First-principles data

Crystal  Space group  Case  Theory  Remark  Result
HfNi2Pt  P4/mmm  -  BEEF-vdW  -  DOS near E_F (about ±0.2 eV) 0.311 states/eV per atom; Fermi-surface average of v_F 2.441 10⁵ m/s
NbPtS8Sn2  P2/m  -  HSE12s  -  DOS near E_F (about ±0.4 eV) 0.222 states/eV per atom
Tl2ZrF6  P-3m1  at 2.5 GPa  SOGGA  without LO-TO splitting  highest-frequency Γ mode without LO–TO splitting 577 cm-1
BiIO2Zn  I4mm  -  GGA-PBEsol  without LO-TO splitting  highest-frequency Γ mode without LO–TO splitting 489 cm-1